* N dangling bond (backed by three Ga) with added H near the interface of SiO2 on the polar faces of Al0.25Ga0.75N, 1.1 Å into the Al0.25Ga0.75N from interface 2, the N face, (000-1), of Al0.25Ga0.75N against SiO2: DFT-r2SCAN (remark: one site in one model; a lower structure may be missing; not checked against measurements) binding energy (positive if bound) relative to a free H atom (charge 0 before and after) 4.90 eV, binding energy (positive if bound) relative to a free H atom (Fermi level at the VBM of Al0.25Ga0.75N) 4.90 eV, binding energy (positive if bound) relative to a free H atom (Fermi level at mid-gap of Al0.25Ga0.75N) 4.88 eV, binding energy (positive if bound) relative to a free H atom (Fermi level at the CBM of Al0.25Ga0.75N) 3.43 eV
* the reaction BHF2* → BF2* + H* on Mo(321): r2SCAN+rVV10//rev-vdW-DF2 (remark: not checked against measurements) reaction energy (each species adsorbed separately) -0.24 eV